First-principles data

With r2SCAN+rVV10 with HSE06 band edges, we obtain for Sr substituting for Cd (Sr_Cd) in hexagonal CdS (remark: a further charge may be stable) a stable dopant charge state q (the only one) of 0.00 e.